First-principles data

- CGeSn in I4_1md, #109: DFT-r2SCAN ΔHf 0.79 eV per atom